Calculated properties

formula & space group & case & theory & result \\
\hline
ceria (CeO2) & Fm-3m & - & HSE06 & net magnetic moment μ 0.00 μ_B/atom \\
Ga4As3N & P-43m & (331) surface & r2SCAN & surface energy 0.73 J/m² \\